Computed values

compound; space group; system; method; remark; result
Al6GaP6As; R3m; neutral As_P defect (site 6 of 6), calculated in a cell of 42 atoms; r²SCAN; -; "calculated maximum gap around the Fermi energy 1.712 eV; calculated gap between the highest occupied and lowest unoccupied levels 1.712 eV"
magnesium hafnium indium carbide MgHf4InC2; P-6m2; Cd_In defect, 1 out of 4; r²SCAN; -; substitution energy 0.72 eV
SrAu3Sn3; Pmmn; -; HSE06; -; calculated bandgap energy 0.00 eV
Co (cobalt); P6/mmm; (0001) face, 3.2 Å thin film; LDA; -; "DOS within ~0.2 eV of E_F 1.821 states/eV per atom; degree of spin polarisation around E_F -75.82 %; max. atomic spin moment m_s 1.908 Bohr magnetons"
Rb2NaNbOF5; I4mm; neutral F vacancy (2-fold site), 30-atom cell, from the pure elements; PBEsol; -; E_f 6.55 eV
Mg2Y6C; C2/m; (110) surface, 11.4 Å film; v2-sregTM; -; electron work function 3.84 eV
Ti-Mo-Bi compound Ti2MoBi; P4/mmm; neutral Va_Bi defect, calculated in a cell of 32 atoms; LAK; -; DOS within ~0.4 eV of E_F 0.628 states/eV per atom
barium scandium iridium oxide Ba3ScIr2O9; P-3m1; Y_Ba defect (site 1 of 2), 1 out of 6; r²SCAN; doubtful: the result may have an error that comes from the set-up or the analysis; average distance from the dopant site to its 12 nearest neighbors 2.786 Å